First-principles data

| formula | case | functional | remark | result |
|---|---|---|---|---|
| dimerized Si(100) (2×1) with a monolayer of Cl, one on each dimer atom | surface Cl atom (bonded to Si of the adsorbate; 2.8 Å above the adsorbate-free surface's top heavy atom) beside reacted SiH2I2 (split into ClH2ISi (with Cl from the slab, with no bond to the surface) and I (on Si)), surface coverage 0.85 nm⁻² | PBEsol ΔSCF on r2SCAN+rVV10 geometries | its lab check passed, but had no case like this; other products may be lower | core-level Cl 2p3/2 binding energy (from the vacuum level of the adsorbate-free surface, calibrated to one measured line) 205.31 eV |
| bare RuAl(110) | Cl atom (bonded to Al and 2 Ru of the surface) of reacted SiCl2 (split into ClSi (on Al and Ru) and Cl (on Al and Ru)), coverage 1.00 per nm² | PBEsol ΔSCF on r2SCAN+rVV10 geometries | its lab check passed, but had no case like this; other products may be lower | core-level Cl 2p3/2 binding energy (from the Fermi level, calibrated to one measured line) 198.95 eV |
| hydroxylated bixbyite Y₂O₃(111) substrate with 3.1 × 10¹⁴ bridging OH groups/cm² | Cl atom (in Cl3Hf; bonded to Hf; accepting an H bond from O) of the adsorbed product of the step O-H* + HfCl4 → O-HfCl3* + HCl, surface coverage 0.52 nm⁻² | HSE06 ΔSCF on r2SCAN+rVV10 geometries | its lab check passed, but had no case like this; the product may have lower forms | core-level Cl 2p3/2 binding energy (from the vacuum level of the adsorbate-free surface, calibrated to one measured line) 203.02 eV |
| pristine Ir(111) | Cl atom (bonded to Mo, and to Ir of the surface; Cl-Mo 2.57 Å, Cl-surface Ir 2.39 Å; one of 2 alike) of intact adsorbed MoCl5, surface coverage 0.98 nm⁻² | r2SCAN ΔSCF on r2SCAN+rVV10 geometries | its lab check passed, but had no case like this; may be in another magnetic state | core-level Cl 2p3/2 binding energy (from the Fermi level, calibrated to one measured line) 197.71 eV |
| pristine Cu(111) | Cl atom (bonded to Hf) of intact adsorbed HfCl4, surface coverage 1.14 nm⁻² | r2SCAN ΔSCF on r2SCAN+rVV10 geometries | its lab check passed, but had no case like this | core-level Cl 2p3/2 binding energy (from the Fermi level, calibrated to one measured line) 198.46 eV |
| SiO₂(101) (α-cristobalite, single SiOH: 4.9 nm⁻²) | Cl atom (in Cl2HHfS; bonded to Hf; one of 2 alike) of the adsorbed product of the step O-HfCl3* + H2S → O-HfCl2(SH)* + HCl (earlier: HfCl4 binds at O-H and loses Cl as HCl), surface coverage 0.61 nm⁻² | HSE06 ΔSCF on r2SCAN+rVV10 geometries | its lab check passed, but had no case like this; the product may have lower forms | core-level Cl 2p3/2 binding energy (from the vacuum level of the adsorbate-free surface, calibrated to one measured line) 204.65 eV |
| amorphous InGaZnO4 with 6.9 OH per nm² | Cl atom (in Cl2HSi; bonded to Si; accepting an H bond from O; one of 2 alike) of reacted SiHCl3 (split into Cl2HSi (on O) and Cl (on Ga)), coverage 0.86 per nm² | PBEsol ΔSCF on r2SCAN+rVV10 geometries | its lab check passed, but had no case like this; one small patch, and a learned potential made the glass; the surface is metastable, as it has a lower form; other products may be lower | core-level Cl 2p3/2 binding energy (from the vacuum level of the adsorbate-free surface, calibrated to one measured line) 205.22 eV |
| bare β-Si3N4(0001) | Cl atom (bonded to Hf) of intact adsorbed HfCl4, coverage 0.67 per nm² | PBEsol ΔSCF on r2SCAN+rVV10 geometries | its lab check passed, but had no case like this; the surface is metastable, as it has a lower form; partly dissociated, with a bond stretched by over 18% | core-level Cl 2p3/2 binding energy (from the vacuum level of the adsorbate-free surface, calibrated to one measured line) 203.86 eV |